First-principles data

TaAs (space group I41md), (100) surface, 3.5 Å film
functional: HSE06 hybrid DFT
remark: doubtful: the step to a band edge, which was taken from another method's bands, may not hold here
calculated min. direct gap: 0.458 eV